Computed values

At the Boltzmann equation in the hybrid HSE06 level, FeCrO3 [R-3, no. 148] shows a share of the lattice thermal conductivity that is tunnelling between modes at 300 K by the Boltzmann equation in HSE06 of 2.16 % and a mean width of the phonons, as a share of their frequency, at 300 K by the Boltzmann equation in HSE06 of 1.31 %.